| compound | system | method | remark | ¹⁷O quadrupole coupling constant (C_Q) [MHz] | electric field gradient asymmetry parameter |
|---|---|---|---|---|---|
| reduced-density amorphous InGaZnO4 (ρ = 5.24 g cm⁻³) | O atom (bonded to 1 In, 1 Ga and 2 Zn; 2.55 Å from the defect) at an O vacancy (charge 0; the missing O was bonded to 1 In, 1 Ga and 2 Zn; nearest metals Ga at 1.5 Å, In at 1.9 Å, Zn at 2.4 Å, Zn at 2.5 Å and Zn at 3.6 Å) | DFT-r2SCAN | such values missed their lab check; a learned potential made the glass | 3.86 | 0.54 |